| Crystal | Symmetry | Case | Theory | Remark | Eigenvalue of A(²⁹Si) closest to zero [MHz] | ²⁹Si hyperfine parameter A2 (principal values ordered by magnitude) [MHz] | Largest-magnitude principal value of the ²⁹Si hyperfine tensor [MHz] |
|---|---|---|---|---|---|---|---|
| beta-N₄Si₃ | - | Fe-on-Si substitution (FeSi), charge +1, spin 5/2, about Cs symmetry, nucleus: Si with 4 N at 1.72 to 1.74 Å, 3.03 Å from the atom with the most spin, mean of 4 alike | HSE06 | a state with opposed spins is lower; not HSE06's ground state; the isotropic part lacks core polarization | -2.27 | -2.54 | -4.22 |
| diamond cubic Si | Fd-3m | Au on Si's site next to C on Si's site, charge 0, spin 1/2, about Cs symmetry, nucleus: Si with 4 Si at 2.35 to 2.38 Å, 7.63 Å from the atom with the most spin, mean of 2 alike | HSE06 | the isotropic part lacks core polarization | -9.22 | -9.64 | -15.7 |
| 3C-CSi | F-43m, #216 | O–vacancy defect pair (OC–VSi), 3C polytype, charge -1, spin 1/2, about Cs symmetry, nucleus: Si with 4 C at 1.88 to 1.89 Å, 4.63 Å from the atom with the most spin, mean of 2 alike | HSE06 | the isotropic part lacks core polarization | -4.13 | -4.35 | -7.56 |
| α-quartz O₂Si | - | Au interstitial (Auᵢ), charge 0, spin 1/2, about C1 symmetry, nucleus: Si with 4 O at 1.62 to 1.71 Å and 1 Au at 2.42 Å, 2.42 Å from the atom with the most spin | HSE06 | this charge is never the stable one; the isotropic part lacks core polarization | -45.3 | -47.2 | -68.5 |
| Si2N2O | Cmc21 | C on N's site, charge 0, spin 1/2, about C1 symmetry, nucleus: Si with 1 O at 1.63 Å, 2 N at 1.72 to 1.73 Å and 1 C at 1.80 Å, 1.8 Å from the atom with the most spin, mean of 2 alike | HSE06 | the isotropic part lacks core polarization | 34.8 | 37.3 | 39.0 |
| alpha-Al₂O₃ | - | Si–vacancy defect pair (SiAl–VAl), charge -1, spin 1/2, about C1 symmetry, nucleus: Si with 6 O at 1.75 to 1.88 Å, part of the defect, 5.48 Å from the atom with the most spin | HSE06 | the isotropic part lacks core polarization | 0.00 | 0.28 | 0.30 |